First-principles data

Compound, Symmetry, Case, Method, Remark, Result
amorphous phase of ZrO2, -, "one N2 molecule, at the top of the barrier for crossing a ring of 5 Zr and 5 O at one periodic cell's bottleneck, centred 1.2 Å from the nearest atom of the undisturbed structure, closest gas–glass contact N–O 2.25 Å", r²SCAN+rVV10, "a learned potential made the glass; bonds of the glass change; for the intact gas, which may also react with the glass; a lower path may be missing", "guest harm. vib. freq. (highest, glass fixed) 2270 cm-1; harmonic wavenumber ν̃ of the 2nd highest guest mode in a rigid glass matrix 470 cm-1; harmonic wavenumber ν̃ of the 3rd highest guest mode in a rigid glass matrix 370 cm-1; 4th highest harmonic frequency from the guest-only partial Hessian 290 cm-1; 5th highest harmonic frequency from the guest-only partial Hessian 230 cm-1"
pristine W(110), -, "reaction HfCl4 → HfCl3* + Cl* at a full inhibitor layer of ethanol (bound by EtOH → C2H5O* + ½ H2; 6.7 per nm²), less one molecule per cell,, in-plane cell area 1.48 nm²", optB88-vdW//r²SCAN+rVV10, "not checked against measurements; the inhibitors move aside, over an unknown barrier; the reference layer relaxed to a lower form", "reaction energy with the products still adsorbed, referenced to the separated reactants -1.16 eV"
cyclo[CCHCHCHCHCH] adsorbed on Mo(110), -, -, rev-vdW-DF2, -, smallest bond length between C of the adsorbate and Mo of the surface 2.19 Å; maximum C-C bond length within the adsorbate 1.53 Å
amorphous In-Ga-Zn oxide (In:Ga:Zn = 3:2:1), -, "In atom (bonded to 5 O and 1 H; to 6 O without the defect; 2.27 Å from the defect) at an O vacancy holding one H (charge +1; as H on metal; the missing O was bonded to 3 In and 1 Ga; nearest metals Ga at 2.1 Å, In at 2.2 Å, In at 2.3 Å, In at 2.6 Å and Zn at 3.6 Å)", LAK on r²SCAN geometries, "such values missed their lab check, which had only other elements; a learned potential made the glass", indium-115 quadrupolar coupling C_Q 214 MHz
"CoCp2 adsorbed on hydroxylated monoclinic HfO2(-111), with 2.3 terminal OH and 2.3 bridging OH per nm²", -, "coverage 0.76 per nm², intact", HSE06-D3//r²SCAN+rVV10, not checked against measurements, ΔE_ads (negative means binding) -1.02 eV
gas-phase dissociation AlBr3(SMe2) → AlBr2(SMe2) + Br, -, -, CCSD(T)//ωB97X-D3(BJ), not checked against measurements, BDE(0 K) 4.48 eV
"Si(100)-(2×1), with one NH2 and one H on each dimer, and every NH2 on the same side of the row", -, "reaction N-H* + InMe3 → N-InMe2* + CH4 (first ligand exchange), 1.18 nm² cell", r²SCAN+rVV10, -, "ZPE correction to the activation barrier, relative to the adsorbed state -0.15 eV; ΔZPE of the transition state relative to the separated reactants -0.10 eV; zero-point energy correction to the adsorption energy before reaction 0.05 eV; ZPE(separated products) − ZPE(separated reactants) 0.00 eV"
"SiO2(101) (α-cristobalite, single SiOH: 4.9 nm⁻²)", -, "Hf atom (in C10H26HfN3; bonded to 3 N, and to 2 O of the surface) of the adsorbed product of the step O-Hf(NEt2)3* → O-Hf(NHEt)(NEt2)2* + CH2=CH2 (earlier: Hf(NEt2)4 binds at O-H and loses NEt2 as HNEt2), surface concentration Γ = 0.61 nm⁻²", HSE06 ΔSCF on r²SCAN+rVV10 geometries, "its lab check passed, but had no case like this; its calibration, in a metal, may not carry over; the product may have lower forms; less sure for a transition metal in a compound", Hf 4f7/2 core-electron binding energy (CEBE) from the adsorbate-free substrate's vacuum level on a scale anchored to one measured line 20.93 eV
OH_Se in free-standing monolayer 1T-ZrSe2, -, -, r²SCAN+rVV10+SOC, such values missed their lab check, (+1/-1) CTL above the VBM 0.53 eV; (+1/-1) CTL below the CBM 0.16 eV; (+1/-1) charge transition level relative to the vacuum level -5.30 eV
α-gallium mononitride, -, "H interstitial adjacent to Fe replacing Ga, charge +1, C3v symmetry, local vibrational mode: the highest of 3, mainly a stretch of N-H", RPBE at r²SCAN's lattice, -, ω_harm 3367 cm-1
amorphous InGaZnO4 (cooled at 270 K/ps), -, "In atom (bonded to 5 O; to 6 O without the defect; 2.59 Å from the defect) at an O vacancy holding two H (charge +2; as one H on metal and a hydroxyl; the missing O was bonded to 2 In and 2 Ga; nearest metals Ga at 1.8 Å, In at 2.0 Å, Ga at 2.4 Å, In at 2.6 Å and In at 3.7 Å)", r2SCAN, "not checked against measurements; a learned potential made the glass; without the cell's charged background, about 0.2 eV higher per unit of positive charge; with the core hole its sign may differ", initial-state contribution to the In 1s binding energy shift from the average over In atoms in the defect-free film 0.64 eV; change in the atom's initial-state In 1s binding energy on introducing the defect 0.31 eV
pristine (100) surface of TiN, -, "reaction Mo(NtBu)2(NMe2)2 → Mo(NtBu)2(NMe2)* + NMe2* (Mo(NtBu)2(NMe2)2 = bis(tert-butylimido)bis(dimethylamido)molybdenum) at a full inhibitor layer of acetylacetone (enol) (bound by Hacac → C5H7O2* + ½ H2; 3.4 per nm²), 10 Pa gas pressure, 1.78 nm² cell", transition-state theory on optB88-vdW//r²SCAN+rVV10, "not checked against measurements; from a constrained structure, not a true saddle; its electronic state is in doubt; the final products' energy is unknown; with estimated vibrations", "log10 of the site-normalised net rate (s⁻¹) at 150 °C, parallel reactions not considered -46.0; log10 of the site-normalised net rate (s⁻¹) at 250 °C, parallel reactions not considered -38.6; log10 of the site-normalised net rate (s⁻¹) at 350 °C, parallel reactions not considered -33.6"
rutile tin(IV) oxide, No. 136, "S replacing O, at the chemical-potential limit giving the lowest formation energy, Δμ(S) = -0.5 eV, Δμ(O) = -2.57 eV (elemental references)", r²SCAN with HSE06 band edges, not checked against measurements, formation energy in the +2 charge state with the Fermi level at the valence band maximum 0.10 eV; formation energy in the +1 charge state with the Fermi level at the valence band maximum 1.18 eV; formation energy in the 0 charge state with the Fermi level at the valence band maximum 2.37 eV; energy of defect formation with the Fermi level at the gap centre 2.37 eV
orthorhombic Hf0.5Zr0.5O2(100) on amorphous SiO2, -, Hf atom (bonded to 6 O at 2.10 to 2.18 Å; 2.2 Å from the defect's centre; 4.1 Å into the orthorhombic Hf0.5Zr0.5O2 from the interface) at an O vacancy (charge +1; spin moment 1 μB; 3.0 Å into the orthorhombic Hf0.5Zr0.5O2 from the interface) in a stack, HSE06, one small model of the interface; the alloy is an ordered stand-in, ground-state IAO charge of Hf 1.39 e
an isolated pair of neutral Sr and Tl atoms, -, "lowest electronic state found, head-on collision, by centre-of-mass energy", scalar-relativistic CCSD(T), not checked against measurements, apsis of the collision at 300 eV 0.981 Å; apsis of the collision at 1000 eV 0.730 Å; apsis of the collision at 3000 eV 0.529 Å
a-InGaZnO (In:Ga:Zn = 1:3:6), -, "O atom (bonded to 1 In and 3 Zn; 1.89 Å from the defect) at an O vacancy holding one H (charge -1; as H on metal; the missing O was bonded to 1 In and 2 Zn; nearest metals Zn at 1.8 Å, In at 2.1 Å, Zn at 2.8 Å, Zn at 2.8 Å and Zn at 3.0 Å)", HSE06 on r²SCAN geometries, "such values missed their lab check; a learned potential made the glass; it may ionize in a larger cell; metals trap two of the electrons, and in HSE06 such forms are almost never as stable as charge +1", NQCC C_Q for ¹⁷O -1.96 MHz
amorphous In-Ga-Zn oxide (In:Ga:Zn = 2:2:1), -, "O atom (bonded to 4 In; 2.64 Å from the defect) at interstitial H (charge +1; as a hydroxyl; nearest metals In at 2.3 Å, In at 2.6 Å, In at 2.7 Å, In at 2.7 Å and Ga at 3.0 Å)", r2SCAN, "not checked against measurements; a learned potential made the glass; includes a lasting rearrangement of the glass; without the cell's charged background, about 0.2 eV higher per unit of positive charge; with the core hole its sign may differ", initial-state contribution to the O 1s binding energy shift from the average over O atoms in the defect-free film -0.13 eV; change in the atom's initial-state O 1s binding energy on introducing the defect -0.03 eV
fcc Cu symmetric tilt Σ5 (310)/[001] GB with Mn solute, -, 1 solute atom per 0.81 nm², r2SCAN, only its sign was checked against measurements, "Rice-Wang strengthening energy per solute atom (positive = strengthening, negative = embrittling), solute in its most stable site on either fracture surface 0.37 eV; Δ(2γ_int), solute at its most stable site on either fracture surface 0.07 J/m²"
bare α-Al2O3(0001), -, "ordered monolayer of the phosphonic acid C6H6F9O3P (R-PO(OH)2 → RPO3H* + H*, R = 1H,1H,2H,2H-perfluorohexyl, H* on a surface anion)", optB88-vdW on rev-vdW-DF2 geometries, "not checked against measurements; a small difference, which magnifies errors; at one density or more, protons moved, so the layer isn't quite the equation's product; at one density or more, includes a rearrangement of the surface", "incremental reaction energy per added molecule (2.04 → 2.56 nm⁻², negative if exothermic) -5.5 eV; incremental reaction energy per added molecule (2.56 → 3.41 nm⁻², negative if exothermic) -2.6 eV"
a-InGaZnO (In:Ga:Zn = 2:1:2), -, "In atom (neighbours O at 2.08, 2.13, 2.19, 2.26, 2.28 and 2.29 Å; nearest metal Ga at 3.00 Å; 3.1 Å from the defect) at interstitial H (charge +1; as a hydroxyl; nearest metals Ga at 2.3 Å, Ga at 2.3 Å, Zn at 2.7 Å, In at 2.8 Å and Zn at 3.0 Å)", r²SCAN ΔSCF, "not checked against measurements; a learned potential made the glass; without the cell's charged background, about 0.2 eV higher per unit of positive charge", In 3d core-level binding energy shift relative to the In average in the defect-free film -0.09 eV
the gas-phase reaction Si(NEtMe)4 + NH3 → Si(NH2)(NEtMe)3 + HNEtMe, -, -, transition-state theory on ωB97M-V//PBE0-D3(BJ), not checked against measurements; the barrier from the reactants' complex may be much higher, log10 of the effective first-order rate constant in s⁻¹ for 100 Pa of coreactant at 200 °C -17.7; log10 of the effective first-order rate constant in s⁻¹ for 100 Pa of coreactant at 300 °C -14.4; log10 of the effective first-order rate constant in s⁻¹ for 100 Pa of coreactant at 400 °C -12.0
conversion of adsorbed CCHCHCHCO and adsorbed oxygen into adsorbed CCHCCHCO and adsorbed OH on Co(0001), -, -, r²SCAN+rVV10//rev-vdW-DF2, the same calculation in rev-vdW-DF2 missed its lab check; its magnetic state may differ from rev-vdW-DF2's, barrier height from the separately adsorbed reactants 1.39 eV
clean NiSi(010) surface (indexed in Pnma with b as the shortest axis), -, "Cl atom (bonded to W, and to Si of the surface; one of 2 alike) of intact adsorbed WOCl4, surface concentration Γ = 0.89 nm⁻²", r²SCAN ΔSCF on r²SCAN+rVV10 geometries, "its lab check passed, but had no case like this; the thin slab distorts; the surface is metastable, as it has a lower form; at best metastable, as a reacted form is lower", chlorine 2p3/2 electron binding energy below the Fermi level after calibration against a single experimental peak 199.15 eV
ZnO (P63mc) with H on 2.08% of the O sites (8.8×10²⁰ cm⁻³), -, "periodic array of neutral dopants, at the undoped r2SCAN lattice, site symmetry 3m, no spin-orbit coupling", LAK on r²SCAN geometries, "the same calculation in HSE06 missed its lab check; another form is close in energy, and other methods may prefer it", calculated doped-minus-undoped band gap difference using the host-like band edges 0.168 eV
CaZn2Ge2, I4/mmm, r2SCAN structure, r²SCAN+SOC + Boltzmann transport with a constant mean free path, the same calculation in r2SCAN missed its lab check; a component's sign depends on the scattering that is assumed, "ordinary low-field Hall coefficient R_H for B ∥ a at 295 K (negative for electrons) 2.16 ×10⁻¹⁰ m³/C; ordinary Hall coefficient R_0 in the low-field limit (T = 295 K, H ∥ c, negative for electrons) -1.01 ×10⁻¹⁰ m³/C; direction-averaged initial slope dρ_H/dB of the ordinary Hall resistivity at 295 K (negative if electron-like) 1.10 ×10⁻¹⁰ m³/C"
amorphous Si3N4 with 4.3 NH2 and 4.3 NH per nm², -, "reaction N-H* + MoO2(acac)2 → N-MoO2(acac)* + Hacac (MoO2(acac)2 = bis(acetylacetonato)dioxomolybdenum) at a full inhibitor layer of acetylacetone (enol) (bound by Hacac + NH2* → C5H7O2* + NH3; 3.4 per nm²), 1.16 nm² cell, gas at 10 Pa", transition-state theory on HSE06-D3(BJ)//r²SCAN+rVV10, "not checked against measurements; crowded by its periodic images; from a constrained structure, not a true saddle; its edge-sharing tetrahedra may be unusually reactive; one patch of a glass that a learned potential made; the final products' energy is unknown; the slab has a lower form; with estimated vibrations", "log10 of the site-normalised net rate (s⁻¹) at 150 °C, parallel reactions not considered -49.1; log10 of the site-normalised net rate (s⁻¹) at 250 °C, parallel reactions not considered -40.3; log10 of the site-normalised net rate (s⁻¹) at 350 °C, parallel reactions not considered -34.3"
"the first transition state in the aqueous cleavage of the In-O bond of In(OH)2(H2O)-OSn(OH)3 (a cluster model of an oxide of In, Ga, Zn or Sn, such as IGZO or ITO) by HCl", -, "3 further explicit waters, etchant at 1 mol/L, its parts already together, a path on which the metal first binds the new group; at this point: In-Cl forms", ωB97M-V/SMD//B3LYP-D4, -, WBI of the In–O bond to the leaving group 0.41; intrinsic atomic orbital partial charge on the central indium atom 1.59 e; IAO partial charge of the leaving oxygen atom -0.88 e; Wiberg index of the developing In···Cl bond 0.17
aqueous [TaF6]⁻ ion, -, "octahedral, S = 0", ωB97M-V/SMD//B3LYP-D4 with no outer waters, -, HOMO energy -13.323 eV; ε_LUMO (orbital may be diffuse) 0.944 eV; solvation free energy (continuum model) -190.4 kJ/mol; electric dipole moment μ (centre-of-mass origin) 0.01 D
a-InGaZnO (In:Ga:Zn = 1:3:2), -, "O atom (bonded to 1 Ga and 2 Zn; 2.63 Å from the defect) at an O vacancy holding one H (charge -1; as H on metal; the missing O was bonded to 3 Ga; nearest metals Ga at 1.6 Å, Ga at 1.8 Å, Ga at 2.1 Å, Ga at 3.4 Å and Ga at 3.6 Å)", r2SCAN, "such values missed their lab check; a learned potential made the glass; metals trap two of the electrons, and in HSE06 such forms are almost never as stable as charge +1", NQCC C_Q for ¹⁷O 5.61 MHz; asymmetry parameter of the nuclear quadrupole interaction 0.46
a-InGaZnO (In:Ga:Zn = 1:1:4), -, "O atom (bonded to 1 In and 4 Zn; to 4 Zn without the defect; 3.63 Å from the defect) at interstitial H (charge +1; as a hydroxyl; nearest metals In at 2.5 Å, Zn at 2.5 Å, Zn at 2.5 Å, Zn at 2.7 Å and In at 2.8 Å)", r2SCAN, "not checked against measurements; a learned potential made the glass; includes a lasting rearrangement of the glass; without the cell's charged background, about 0.2 eV higher per unit of positive charge; with the core hole its sign may differ", initial-state contribution to the O 1s binding energy shift from the average over O atoms in the defect-free film 0.31 eV; change in the atom's initial-state O 1s binding energy on introducing the defect 0.30 eV
the reaction CH3N(CH2)CH2* → CH3N(CH)CH2* + H* on Al-terminated RuAl(100), -, -, rev-vdW-DF2, this method missed its lab check, activation energy (E_a) relative to the adsorbed reactant state 1.22 eV
zinc-blende GeSi, -, "Ca replacing Ge, ordered supercell, defect charge -2, Ca displaced from the lattice site after relaxation, defect density 1e20 cm^-3, excluding scattering by free carriers", HSE06 (partly with r²SCAN force constants) + T-matrix and Boltzmann transport, "the same calculation in r2SCAN missed its lab check on dopants that give free carriers; from a small supercell, whose images affect the defect strongly; the real, disordered material conducts heat much less well", phononic thermal conductivity k_ph at 200 K 44.3 W/m·K; phononic thermal conductivity k_ph at 400 K 26.9 W/m·K; phononic thermal conductivity k_ph at 600 K 20.9 W/m·K